{"compound": "an isolated pair of neutral As and Kr atoms", "system": "lowest electronic state found, relative to the separate atoms", "method": "scalar-relativistic r²SCAN", "remark": "not checked against measurements", "interaction energy (1.3 Å apart) [eV]": 46.32, "interaction energy (1.4 Å apart) [eV]": 31.55, "interaction energy (1.5 Å apart) [eV]": 21.55, "interaction energy (1.6 Å apart) [eV]": 14.81, "interaction energy (1.8 Å apart) [eV]": 7.239, "interaction energy (2 Å apart) [eV]": 3.854}
{"compound": "vacuum-separated ZrO2 (110) slab containing 8 cation layers and constructed from the monoclinic structure (space group P21/c)", "system": "3 HF adsorbed on each surface per 39 Å² cell", "method": "LDA on r²SCAN+rVV10 geometries", "remark": "not checked against measurements", "surface energy (mean of both faces, relative to the crystal and free HF at 0 K) [J/m²]": -1.10, "energy relative to the bulk monoclinic (P21/c) phase and free HF at 0 K [meV per cation]": -330.2, "energy change from the bare film (per HF taken up, negative if favorable) [eV]": -2.134}